r2SCAN predicts that a tetragonal Y4Au3Zn(1 1 0) slab in P4/mmm (thickness t = 7.5 Å) has a workfunction of 3.40 eV.

LDA gives a monoclinic ordered PdGe0.5Si0.5(1 0 0) slab in P21 (thickness t = 4.9 Å) a workfunction of 4.75 eV.

HSE06 gives the (110) surface of Mg3Pd2In in P4/mmm (6.6 Å film) (remark: doubtful) a workfunction of 3.95 eV.

LDA gives the (100) surface of SrPd2GaSn in P4/nmm (9.2 Å film) a workfunction of 3.59 eV.

AM05 predicts that the (110) surface of RuNiCuAl2 in I4mm (6.3 Å film) has a workfunction of 4.61 eV.

PBEsol gives a triclinic RhBi2(1 1 0) slab (thickness t = 9.7 Å) a workfunction of 4.12 eV.

r2SCAN gives an orthorhombic Sc6MnGa5(0 0 1) slab in Immm (thickness t = 6.9 Å) a workfunction of 4.07 eV.

PBEsol predicts that a tetragonal Au5Ag4Zn(1 0 1) slab in P4/mmm (thickness t = 11.4 Å) has a workfunction of 4.73 eV.

PBEsol gives the (10-10) surface of NiCuAl4 in P-3m1 (7.3 Å film) a workfunction of 4.25 eV.

N12-SX gives a monoclinic LaAs2(0 1 0) slab in P21/c (thickness t = 13.7 Å) (remark: doubtful) a workfunction of 3.05 eV.

HSE06 gives a film, in (010) orientation, of W2MoVO8 (film thickness ~10 Å, plane indexed on the ordered lattice) (remark: doubtful: this k-mesh is coarse for a metal) a workfunction of 5.27 eV.

GAM gives a hexagonal Ru5Ni3(11-20) slab in P-6m2 (thickness t = 4.0 Å) a workfunction of 4.27 eV.

PBEsol gives the (100) surface of Ti5As2S in Pbam (10.2 Å film) a workfunction of 3.74 eV.

r2SCAN+SOC predicts that the (110) surface of Nb5Cu in P4/mmm (7.0 Å film) has a workfunction of 4.55 eV.

HSE06 gives a tetragonal MgLaRhGe2(1 0 0) slab in I-4m2 (thickness t = 12.5 Å) a workfunction of 3.57 eV.

PBEsol predicts that a cubic BaCuSi(0 0 1) slab in P213 (thickness t = 13.1 Å) has a workfunction of 3.03 eV.